formula; space group; theory; formation energy [eV per atom]
Ti2PbSrO6; Pmm2; DFT (r2SCAN); -3.04